compound & case & functional & remark & result \\
\hline
Hf(OtBu)4 adsorbed on TiN(111), with a full layer of O in the places of the next N & adsorbed without dissociation, 0.68/nm² & vdW-DF2 & not checked against measurements; an idealized termination; a bond of the surface opens & adsorption energy (negative if bound) -1.88 eV \\
gaseous ZrO2 & name: zirconium dioxide & ωB97X-D3(BJ) & - & zero-point energy 0.135 eV \\